BaRh4O8 in R-3m, No. 166, Se replacing O (Se_{O}) (site 1 of 2), 1 out of 16; r²SCAN; calculated largest spacing between adjacent energy levels near the Fermi level: 1.067 eV; calculated highest occupied to lowest unoccupied eigenvalue gap: 0.020 eV
Ba6PtAs2 in C2/m, No. 12; rMS-RPBEl; electronic density of states near the Fermi level (within about 0.2 eV): 0.591 states/eV per atom